DFT results

With r²SCAN, we obtain for CuAl2-type Ta$_2$Ni (space group I4/mcm) a room-temperature resistivity of 39.8 μΩ-cm.
Calculations on the (10$\bar{1}$4) surface plane of CaGaGe (space group P6$_3$/mmc) with r²SCAN yield an E$_{vac}$ − E$_F$ of 3.85 eV.
Calculations on xenotime-type ScAsO$_4$ with r2SCAN's harmonic phonons yield a zero-point renormalization of the band gap at fixed lattice parameters (r2SCAN phonons) of -596 meV and a phonon-induced bandgap shift ΔE$_g$ at T = 300 K (r2SCAN phonons, no thermal expansion) of -724 meV.
Calculations on MgCdGe$_2$P$_4$ (space group I$\bar{4}$) with evGW0 from r2SCAN yield a minimum direct band gap (evGW0) of 2.36 eV.
With r²SCAN, we obtain for Ti3Mo2Si3 (space group Amm2) a hyperbolic window width ΔE of 0.00 eV, a CIELAB chroma of 2, a L* value of 78, a colour coordinate a* of 1, a colour coordinate b* of 2 and a smallest eigenvalue of the plasma frequency tensor of 1.62 eV.
With r2SCANh, of the electrons alone, at long wavelengths, we obtain for CaHgO$_2$ (space group R$\bar{3}$m) a linear birefringence of 0.262 and a n of 1.935.
With r2SCAN+U, we obtain for NiNb2O6 (space group P42/mnm) an enthalpy of formation of -2.62 eV atom⁻¹.
With r²SCAN, we obtain for Pr$_2$Rh$_2$Ge (space group C2/c) an enthalpy of formation of -0.84 eV atom⁻¹.